Computed values

trigonal Cd₂ZnTe₃(112̄0) surface (P3m1, no. 156), 6.8 Å film by HSE06@PBE → ionization potential (IP) 5.75 eV